Within LDA, a two-dimensional (2D) nanosheet of titanium tribromide (TiBr₃) (P-1) (1-layer-thick film) (remark: doubtful: it includes the strain energy of another functional's geometry) is found to have a formation energy from the elements of -1.57 eV atom⁻¹. Within PET-OMAD-S (machine-learned potential), Sc₃Y₂InAl₃N₉ (P31m) is found to have a formation energy from the elements of -1.44 eV atom⁻¹. SnGeSi2O8 (Cmm2) was studied in MACE-MPA-0 (machine-learned potential), where its formation energy from the elements equals -2.21 eV atom⁻¹. AlIn₄Ga₃N₈ (P-4) was studied in MACE-MPA-0 (machine-learned potential), where its formation energy from the elements equals -0.32 eV atom⁻¹. Within PBEsol, Sn₄Ge₃ (C2/m) is found to have a formation energy from the elements of 0.14 eV atom⁻¹. Within r2SCAN+rVV10, Cs₃KAg₂SbBi (Pm) (remark: doubtful: it includes the strain energy of another functional's geometry) is found to have a formation energy from the elements of -0.44 eV atom⁻¹. AlIn₂GaO₆ (R3) was studied in PBE, where its formation energy from the elements equals -1.88 eV atom⁻¹. Within r2SCAN, ordered Ge₀.₅Si₀.₅P (Cm) (remark: doubtful: it includes the strain energy of another functional's geometry) is found to have a formation energy from the elements of 0.03 eV atom⁻¹. Within PBEsol, HgAs₂O₆ (P-31m) (remark: doubtful: it includes the strain energy of another functional's geometry) is found to have a formation energy from the elements of -0.97 eV atom⁻¹. La₂PI₂ (P-3m1) was studied in PET-MAD-S 1.6 (machine-learned potential) (remark: doubtful: it includes the strain energy of another functional's geometry), where its formation energy from the elements equals -1.93 eV atom⁻¹. Within PBEsol, Zr₂Co₂In (P4/mbm) is found to have a formation energy from the elements of -0.40 eV atom⁻¹. HfPtS₂Te₂ (Pm) was studied in SevenNet-l3i5 (machine-learned potential) (remark: doubtful: it includes the strain energy of another functional's geometry), where its formation energy from the elements equals -0.71 eV atom⁻¹. VPtNi (Imm2) was studied in PBEsol, where its formation energy from the elements equals -0.46 eV atom⁻¹. Within rev-vdW-DF2, PdNb2S6 (C2/m) is found to have a formation energy from the elements of -0.98 eV atom⁻¹. iron(III) tantalate (FeTaO₄) (Cmcm) was studied in r2SCAN, where its formation energy from the elements equals -2.33 eV atom⁻¹. SiSeS (Ima2) was studied in PBE+D3(BJ), where its formation energy from the elements equals -0.55 eV atom⁻¹. MgCdSeS (Cm) was studied in PET-OMAD-S (machine-learned potential), where its formation energy from the elements equals -0.95 eV atom⁻¹. Li₉Sb₂As (Cmcm) was studied in MACE-MPA-0 (machine-learned potential), where its formation energy from the elements equals -0.64 eV atom⁻¹. Within PBE, Si2SbAs3O14 (P3) is found to have a formation energy from the elements of -1.51 eV atom⁻¹. Within PBE, Si₂CGe (P3m1) is found to have a formation energy from the elements of 0.38 eV atom⁻¹. Ga3AlP2As2 (Cm) was studied in MACE-MPA-0 (machine-learned potential), where its formation energy from the elements equals -0.43 eV atom⁻¹. TiSnS4 (C2/m) was studied in PET-MAD-S 1.6 (machine-learned potential) (remark: doubtful: it includes the strain energy of another functional's geometry), where its formation energy from the elements equals -0.98 eV atom⁻¹. 4H-barium manganite was studied in PBE (remark: not the ground state), where its formation energy from the elements equals -2.26 eV atom⁻¹. Within MACE-MPA-0 (machine-learned potential), W₂Mo (I4/mmm) is found to have a formation energy from the elements of 0.00 eV atom⁻¹. Within r2SCAN, AlB₃N₂As₂ (Imm2) is found to have a formation energy from the elements of -0.12 eV atom⁻¹. Within PBEsol, Ga₃As₂PO₁₂ (C2) is found to have a formation energy from the elements of -1.76 eV atom⁻¹. NaLiTa₂O₆ (R3) was studied in MACE-MPA-0+D3(BJ) (machine-learned potential), where its formation energy from the elements equals -2.87 eV atom⁻¹. ordered PbSe₀.₂Te₀.₈ (I4/mmm) was studied in PBEsol, where its formation energy from the elements equals -0.39 eV atom⁻¹. Within PBEsol, ordered Zr₀.₅Ti₀.₅N (R-3m) is found to have a formation energy from the elements of -1.91 eV atom⁻¹. Within LDA, Pt₃S₂Se₄ (C2/m) (remark: doubtful: it includes the strain energy of another functional's geometry) is found to have a formation energy from the elements of -0.39 eV atom⁻¹. W4MoN5 (Amm2) was studied in PBEsol, where its formation energy from the elements equals -0.33 eV atom⁻¹. Within PET-OMat-S (machine-learned potential), Ti₂Nb₂CN₃ (I4/mmm) is found to have a formation energy from the elements of -1.21 eV atom⁻¹.